Calculated properties

| Formula | Space group | Case | expt. | Method | Remark | Result |
|---|---|---|---|---|---|---|
| γ′-Ni3Ga | - | - | - | PBE | - | electronic DOS in a window of about ±0.2 eV centered on the Fermi energy 0.917 states/eV per atom; Fermi velocity averaged over the Fermi surface 2.349 10⁵ m/s; spin polarization near EF -47.57 %; maximum local spin moment 0.275 μB |
| lithium aluminum gallium oxide (Li3Al2GaO6) | No. 12 | (010) facet, 4.3 Å film | - | HSE06@PBE | - | calculated Eg (direct) 4.052 eV |
| dimanganese phosphide | No. 189 | - | ordered moment 1.68 μB (hexagonal, for Mn, 4.2 K, Mn II site) | PBE | - | electronic DOS in a window of about ±0.4 eV centered on the Fermi energy 0.859 states/eV per atom; spin polarization near EF 27.19 %; maximum local spin moment 2.604 μB |
| SnPbGe2Se4 | Pm | - | - | r2SCAN+rVV10 | - | volume 26.0 A^3/atom |
| 6H-cadmium(II) iodide | No. 164 | 2D form, 2 layers | bulk CdI2 (phase not stated): band gap 3.48 eV | r2SCAN+D3(BJ) | - | calculated band gap 2.77 eV |
| fluorite-type niobium dihydride | No. 225 | neutral Nb monovacancy, 48-atom cell, Nb-rich | - | PBEsol | doubtful: it includes the strain energy of another functional's geometry | formation enthalpy 1.98 eV |
| Cu2TlTe2 | I4/mmm | neutral Tl vacancy, 25-atom cell, from the pure elements | - | BLYP | doubtful: it includes the strain energy of another functional's geometry | formation enthalpy -0.04 eV |
| Ti2ZrCN2 (11-20) | No. 156 | 6.2 Å film | - | LDA | doubtful: it includes the strain energy of another functional's geometry | surface energy 3.38 J/m2 |
| aluminum arsenide | - | slab model of the (10-10) surface, about 14 Å thick, with N for the outermost As | - | PBEsol+D3 | - | IP 4.83 eV |
| InAlO3 | R3c | - | - | AM05 | - | volume 10.3 A^3/atom |
| RuAuGe2 | Pmn21 | (100) surface, 3.7 Å film | - | PBEsol | - | WF 4.67 eV |
| Li2GaPTe (110) | No. 123 | 7.7 Å film | - | PBEsol | doubtful: it includes the strain energy of another functional's geometry | surface energy 0.45 J/m2 |